Computed values

Q: What does r²SCAN give for Cu2MgTiS4 (P-42m)?
A: The formation energy is -1.1 eV/atom.

Task: estimate the r²SCAN result for CuAl4 (I4/mmm).
Answer: volume 15 Å³/atom

Task: estimate the r²SCAN result for MgAl2GeN4 (Pmn21).
Answer: theoretical band gap 4.1 eV

Q: What does Boltzmann equation in PET-MAD, on a structure that the potential relaxed and DFT didn't give for GaAlAs$_{2}$ (R3m) (temperature: 300)?
A: The mean lattice thermal conductivity at 300 K by the Boltzmann equation in a learned potential is 40.15 W/(m K), the lattice thermal conductivity in its best direction at 300 K by the Boltzmann equation in a learned potential is 42.65 W/(m K), the lattice thermal conductivity in its worst direction at 300 K by the Boltzmann equation in a learned potential is 35.16 W/(m K), the ratio of the best direction's lattice thermal conductivity to the worst's at 300 K by the Boltzmann equation in a learned potential is 1.21, the mean lattice thermal conductivity with one isotope of each element at 300 K by the Boltzmann equation in a learned potential is 40.86 W/(m K) and the mean width of the phonons, as a share of their frequency, at 300 K by the Boltzmann equation in a learned potential is 0.36 %.
In experiments on Al0.5Ga0.5As (alloy, F-43m), the thermal conductivity is 11 W/(m K) (alloy).

Q: What does HSE give for HfTi$_{2}$SnO$_{7}$ (Cm)?
A: The theoretical least direct gap is 2.88 eV.

Q: What does r²SCAN give for the (121) surface of BeGaAlO$_{4}$ (Pnma)?
A: The surface energy is 1.9 J/m2.

Task: estimate the r²SCAN+rVV10 result for K$_{2}$AuGa (R3m).
Answer: spin polarisation of the current, negative for the minority spin 0.00 %, root-mean-square Fermi velocity 7.62 10⁵ m/s, lowest plasma frequency of any direction 3.10 eV, resistivity times mean free path 17.0 10⁻¹⁶ Ω m², resistivity times mean free path, along the best axis 13.8 10⁻¹⁶ Ω m² and resistivity times mean free path, along the worst axis 31.4 10⁻¹⁶ Ω m²

Q: What does r²SCAN give for the (01$\bar{1}$2) surface of BiSnTe$_{4}$ (P$\bar{3}$m1)?
A: The surface energy is 0.3 J/m2.

Q: What does r²SCAN+rVV10 give for LiBaTe$_{2}$ (P4/nmm)?
A: The least plasma energy over polarisations is 0.08 eV, the ratio of the second-greatest to the greatest of the three principal plasma energies is 1, the share of sunlight that a flat surface absorbs is 54 %, the transmittance of daylight through a film 10 nm thick is 90 %, the plasmonic quality −ε1/ε2 at 633 nm is 0.00 and the reflectance at 633 nm is 39 %.

Q: What does r²SCAN give for Ac$_{4}$SbS$_{3}$ (I4/mmm)?
A: The volume is 31 Å³/atom.

Q: What does r²SCAN give for Na3Ag2AuS3 (Cmcm)?
A: The volume is 28 Å³/atom.

Q: What does r²SCAN+rVV10 give for the (01$\bar{1}$4) surface of Pt$_{2}$Ag (P$\bar{3}$m1)?
A: The work function is 5.4 eV.

Task: estimate the r²SCAN+U+rVV10 result for TlPbMn$_{2}$SeBr$_{5}$ (P2$_{1}$/m).
Answer: volume 28 Å³/atom

Task: estimate the r²SCAN result for the (100) surface of Li$_{3}$PS$_{4}$ (Pna2$_{1}$).
Answer: ionization potential 5.9 eV

Task: estimate the r²SCAN+rVV10 result for the (110) surface of In2AlSb3 (I-4m2).
Answer: surface energy 0.8 J/m2

Task: estimate the r²SCAN result for Ti$_{2}$NbCN$_{2}$ (R$\bar{3}$m).
Answer: bulk modulus 299 GPa

Task: estimate the r²SCAN result for CuIn$_{2}$AsS$_{2}$ (I$\bar{4}$m2).
Answer: bulk modulus 66 GPa

Task: estimate the r²SCAN result for NaAg$_{3}$Ni$_{2}$O$_{6}$ (R$\bar{3}$c).
Answer: bulk modulus 146 GPa

Task: estimate the r²SCAN result for the (130) surface of RbBiO$_{2}$ (C2/c).
Answer: surface energy 0.3 J/m2

Q: What does r²SCAN give for the (116) surface of Be$_{2}$PdSe$_{2}$S (P$\bar{4}$m2)?
A: The ionization potential is 5.8 eV.

Q: What does r²SCAN give for MgHfGa2 (P4/mmm)?
A: The resistivity at 300 K of a square wire 8 nm wide in r2SCAN is 25.0 μΩ cm.

Task: estimate the r²SCAN result for Mn$_{7}$FeNO$_{17}$ (P1) (element: O).
Answer: mean screening shift of O 1s 0.50 eV

Task: estimate the r²SCAN+U result for NiTiGe$_{2}$O$_{7}$ (P1).
Answer: shear modulus 64 GPa and Young's modulus 160 GPa

Task: estimate the GGA-PBEsol result for As2La4NdO6P2Ru4 (I4/mmm).
Answer: shear modulus 47 GPa and Young's modulus 120 GPa